First-principles data

missing O atom near the interface of amorphous HfO₂ with amorphous InGa₃Zn₂O₈, 1.0 angstroms inside the HfO₂ (amorphous) from interface 1 / HSE (remark: one site in one model; one charge is only metastable; this method missed its lab check) / Et − Ev (+1/0), a-InGa₃Zn₂O₈ 3.94 eV
near-interfacial V_O defect with one H atom added, a-Al₂O₃ on a-InGa₃Zn₂O₈, 1.1 angstroms inside the InGa₃Zn₂O₈ (amorphous) from interface 1 / HISS (remark: one site in one model; one charge is only metastable; the glass itself may hold the carrier; the passivant doesn't stay bonded at the defect; includes a wider rearrangement of the stack; an unsure charge correction; the same calculation in HSE06 missed its lab check) / Et − Ev (+3/+2), a-InGa₃Zn₂O₈ 4.77 eV / Et − Ev (+3/+1), a-InGa₃Zn₂O₈ 3.91 eV